Computed values

formula, system, method, remark, result
the aqueous cleavage of the Si-O bond of Si-OH at a bridgehead of the cage Si(OSiH2O)3SiH (a cluster model of SiO2) by H3PO4, "3 further explicit waters, etchant at 1 mol/L, associative path", ωB97M-V/SMD//B3LYP-D4, this method missed its lab check; the change with temperature is unreliable, "overall free-energy barrier ΔG‡ (80 °C, largest climb from the reactants or any earlier minimum) 75.6 kJ/mol; decadic logarithm of the Eyring–Polanyi rate per bond in s⁻¹ at 80 °C with etchant at 1 mol dm⁻³ 1.7; overall free-energy barrier ΔG‡ (160 °C, largest climb from the reactants or any earlier minimum) 93.5 kJ/mol; decadic logarithm of the Eyring–Polanyi rate per bond in s⁻¹ at 160 °C with etchant at 1 mol dm⁻³ 1.7"
hydrolysis by water of the Si-Si bond of SiH3-SiH3 in aqueous solution (cluster model of silicon), "4 additional explicit water molecules, pure water, associative mechanism", ωB97M-V/SMD//B3LYP-D4, this method missed its lab check; the change with temperature is unreliable, "overall free-energy barrier ΔG‡ (80 °C, largest climb from the reactants or any earlier minimum) 135.9 kJ/mol; log10 of the Eyring rate constant per bond (s⁻¹) in pure water at 80 °C -7.2; overall free-energy barrier ΔG‡ (160 °C, largest climb from the reactants or any earlier minimum) 148.9 kJ/mol; log10 of the Eyring rate constant per bond (s⁻¹) in pure water at 160 °C -5.0"
the aqueous oxidation of the Ge-Ge bond of GeH(OH)2-GeH3 (a cluster model of germanium) by H2O2 with NH3, "3 further explicit waters, etchant at 1 mol/L, its parts already together, multistep oxidation", ωB97M-V/SMD//B3LYP-D4, this method missed its lab check; the change with temperature is unreliable; ωB97M-V's barriers for Ge and SiGe are far above those from measured etch rates, "overall free-energy barrier ΔG‡ (80 °C, largest climb from the reactants or any earlier minimum) 121.2 kJ/mol; log10 of the per-bond transition state theory rate in s⁻¹ at 80 °C with 1 M preformed etchant complex -5.1"
"the aqueous oxidation of the Ge-Si bond of Ge(OH)-Si at a corner of a ten-atom cage cut from silicon and capped with H, as on a (111) face, with Si elsewhere (a cluster model of SiGe) by peracetic acid", "3 further explicit waters, etchant at 1 mol/L, multistep oxidation", ωB97M-V/SMD//B3LYP-D4, this method missed its lab check; the change with temperature is unreliable; ωB97M-V's barriers for Ge and SiGe are far above those from measured etch rates, "overall free-energy barrier ΔG‡ (80 °C, largest climb from the reactants or any earlier minimum) 89.1 kJ/mol; decadic logarithm of the Eyring–Polanyi rate per bond in s⁻¹ at 80 °C with etchant at 1 mol dm⁻³ -0.3"